Bi4Pt2Rh, (001)-oriented film, approximately 12 Å thick, indexed in the ordered unit cell, with As on the outermost Bi sites | DFT-r2SCAN | vacuum work function 4.94 eV
CuAgBaSb2(100) surface in P4/nmm, film 7.1 angstroms in thickness | DFT-HSE06 | vacuum work function 4.11 eV
CrMoC(11-20) surface in P3m1, film 7.3 angstroms in thickness | DFT-HSE06 | vacuum work function 3.96 eV
Heusler SnPd2Y(110) surface, film 4.7 angstroms in thickness | DFT-PBEsol | vacuum work function 3.37 eV
VRh in Cmmm, (100) surface, 17.3 Å film | DFT-HSE06 | vacuum work function 4.60 eV
FeCoPt4Ni4 in P4mm, (110) surface, 3.8 Å film | HISS (remark: doubtful: the cells may be in different spin or electronic states, so their differences needn't come from the stated change) | vacuum work function 4.83 eV
BiAg5Pd6(010) surface in Cmmm, film 18.7 angstroms in thickness | v2-sregTM | vacuum work function 4.68 eV
Np2Pd2In in P4/mbm, (100) surface, 7.5 Å film | DFT-PBEsol (remark: not the ground state) | vacuum work function 3.19 eV
Sc4CS3 in I4/mmm, (100) surface, 7.6 Å film | DFT-PBEsol | vacuum work function 3.03 eV
Cr6ScGe6(10-11) surface in P6/mmm, film 7.6 angstroms in thickness | DFT-PBEsol (remark: doubtful: the cells may be in different spin or electronic states, so their differences needn't come from the stated change) | vacuum work function 4.60 eV
Hf2Mn3Fe, (10-10) film, about 12 Å thick (on the ordered crystal's own axes), with Cr for the outermost Mn | DFT-PBEsol (remark: doubtful) | vacuum work function 3.67 eV
AuSrP(100) surface in I-4m2, film 4.3 angstroms in thickness | DFT-PBEsol | vacuum work function 2.75 eV
SnPd6Te2(100) surface in I4mm, film 6.0 angstroms in thickness | DFT-HSE06 | vacuum work function 4.74 eV
AlCo2(100) surface in Cmmm, film 6.0 angstroms in thickness | DFT-PBEsol | vacuum work function 4.93 eV
AlGa3La(100) surface in I4mm, film 9.0 angstroms in thickness | DFT-r2SCAN | vacuum work function 3.85 eV
CuCo4Ti5(110) surface in P4/mmm, film 8.3 angstroms in thickness | DFT-r2SCAN (remark: doubtful) | vacuum work function 4.08 eV
Mn2ZrB2(100) surface in I4/mmm, film 11.8 angstroms in thickness | DFT (LDA) | vacuum work function 3.94 eV
Ni3Rh(111) surface in Pm-3m, film 6.2 angstroms in thickness | r2SCAN+rVV10 (remark: doubtful) | vacuum work function 4.91 eV
SnPd2Ca, (100)-oriented film, around 8 Å in thickness, indices relative to the ordered structure's axes | vdW-DF3-opt2 | vacuum work function 3.60 eV
Zn5Cu4Ba2(100) surface in C2/m, film 10.2 angstroms in thickness | DFT-HSE06 | vacuum work function 2.38 eV
Zn6Ir3Mg2, (100)-oriented film, approximately 9 Å thick, indexed in the ordered unit cell, with In on the outermost Mg sites | DFT-HSE06 | vacuum work function 4.21 eV
Ni7Nb6, (10-11)-oriented film, ≈8 Å thick, Nb → Ta substitution at the outermost Nb sites | DFT-HSE06 | vacuum work function 4.26 eV
Zn5Au2Co(100) surface in I4/mmm, film 7.9 angstroms in thickness | DFT (LDA) | vacuum work function 4.33 eV
Cu2I3(010) surface in Cc, film 18.4 angstroms in thickness | BEEF-vdW | vacuum work function 5.99 eV
RhPt2Al4 in R-3m, (0001) surface, 13.7 Å film | optB88-vdW | vacuum work function 4.45 eV
Ni3Co(100) surface in Imm2, film 3.7 angstroms in thickness | DFT (LDA) | vacuum work function 4.36 eV
TiHf2Se4Te2, neutral vacancy on the selenium sublattice (VSe) (site 2 of 4) in a sheet, simulation box of 27 atoms | optB88-vdW (remark: doubtful) | vacuum work function 4.99 eV
IrZn2Ge in P63/mmc, (0001) surface, 4.1 Å film | DFT-HSE06 (remark: doubtful) | vacuum work function 3.44 eV
IrPt2 in P-3m1, (10-10) surface, 7.2 Å film | MS0 | vacuum work function 5.67 eV
MnNb8(100) surface in I4/mmm, film 14.5 angstroms in thickness | DFT-r2SCAN | vacuum work function 3.73 eV
Mg3ZrAu2 in Pmc21, (110) surface, 12.1 Å film | mBEEF | vacuum work function 4.14 eV
GaPt2Zr2(100) surface in C2/c, film 17.7 angstroms in thickness | DFT-HSE06 | vacuum work function 3.86 eV